Calculated properties

We ran RPBE on Ta diffusion along the (10-11)[1-210] symmetric tilt grain boundary in hcp Ru (remark: the same calculation in r2SCAN missed its lab check) and found that its relative stability of substitutional Ta (energy above the lowest-energy Ta state there) is 0.00 eV and its ΔE(Ta_Ru–V_Ru) vs. the lowest-energy Ta configuration there is 1.85 eV.
When Ta grain boundary diffusion along the Σ9 (221)[1-10] symmetric tilt boundary in fcc Cu is calculated with r2SCAN meta-GGA (remark: this method missed its lab check), the relative stability of substitutional Ta (energy above the lowest-energy Ta state there) is 0.00 eV, the ΔE(Ta_Cu–V_Cu) vs. the lowest-energy Ta configuration there is 0.13 eV and the interstitial or interstitialcy Ta defect energy, with the most stable Ta state there as zero is 0.85 eV.